According to HSE06 hybrid DFT, the (001) surface of NbMn4P2 (P42/mnm) (7.2 Å film) has an electronic DOS in a window of about ±0.4 eV centered on the Fermi energy of 0.469 states/eV per atom.